MgVGe (P4/nmm, tetragonal) was studied in MACE-MPA-0 (machine-learned potential), where its elastic stiffness constant C44 equals 36.41 GPa, its ν_VRH equals 0.331, its polycrystalline longitudinal sound velocity equals 4.855 km s⁻¹, its transverse sound velocity v_t of the polycrystalline aggregate equals 2.439 km s⁻¹ and its Debye temperature (elastic) equals 317.7 K. A N substitutional on B in Cr₂NiB₂ (P4/mbm, tetragonal) (1 in 16) was studied in r2SCAN+rVV10, where its DOS within ~0.4 eV of E_F equals 0.705 states/eV per atom. PtAu₂ (I4/mmm, tetragonal) was studied in revTPSS, where its DOS within ~0.4 eV of E_F equals 0.481 states/eV per atom. a (110)-oriented Mg₂ZnS₂Se surface (Cmc2₁, orthorhombic) (6.0 Å film) was studied in DFT-r2SCAN, where its calculated minimum direct energy gap equals 3.574 eV. Within PET-MAD-S 1.6 (machine-learned potential), a neutral C vacancy (next to 6 Hf) in Hf₃ZrC₄ (Pm-3m, cubic) (64-atom cell, from the pure elements) is found to have a formation energy E_f of 1.25 eV. A Na substitutional on Ti in Ni3Sn-type Ti₃In (1 in 18) was studied in DFT-PBEsol, where its DOS within ~0.4 eV of E_F equals 1.270 states/eV per atom. Within PBEsol+DMFT, Zn2Al2InMnS8 (C2/m) is found to have a largest paramagnetic-state d-shell local moment at long times of 3.910 Bohr magnetons and a largest equal-time local magnetic moment of any d shell of 4.032 Bohr magnetons. Within r2SCAN+SOC, CaPt₃B (P-31m, trigonal) is found to have a DOS within ~0.4 eV of E_F of 0.287 states/eV per atom. Within DFT-r2SCAN, Hf₃V₃Ag₄ (Amm2, orthorhombic) is found to have a DOS within ~0.4 eV of E_F of 0.901 states/eV per atom. Within DFT (LDA), a (100)-oriented film of Tl₂HSBr (about 12 Å thick (on the ordered crystal's own axes), with Cs for the outermost Tl) is found to have a CBM depth below vacuum of 2.52 eV. Within DFT-r2SCAN, a (001)-oriented film of NiCu₃ (about 13 Å thick ({10-10} on the underlying hexagonal axes), with Ag for the outermost Cu) is found to have a work function φ of 4.48 eV. a (010)-oriented Ga₂SSe₂ surface (Cm, monoclinic) (5.6 Å film) was studied in HSE12s, where its valence band maximum below the vacuum level equals 6.65 eV.